{"formula": "monoclinic VInF3", "sg": "#12", "xc": "r²SCAN+U+rVV10", "C44 [GPa]": 12.3, "C55 [GPa]": 4.5, "C66 [GPa]": 8.0, "C15 [GPa]": 0.2, "C25 [GPa]": 5.6, "C35 [GPa]": 4.5}
{"formula": "rhombohedral BaSb2B2O7", "sg": "#155", "xc": "r²SCAN with spin–orbit coupling", "energy separation of the spin-split valence bands [meV]": 0.00, "conduction-band spin splitting [meV]": 4}
{"formula": "orthorhombic Ga2AgSr3", "sg": "#65", "xc": "r2SCAN", "E_f [eV atom⁻¹]": -0.34}
{"formula": "C13H10FNO4S", "sg": "Pc", "xc": "r²SCAN+rVV10 shifted to the HSE06 gap", "direct absorption edge (α = 1 μm⁻¹) [eV]": 3.76, "theoretical absorption onset energy minus bandgap [eV]": 0.04, "direct absorption edge (α = 10 μm⁻¹) [eV]": 3.87, "α at 589 nm (direct transitions only) [per μm]": 0.00, "photovoltaic efficiency limit of a 0.5 μm film from direct optical transitions [%]": 0.4}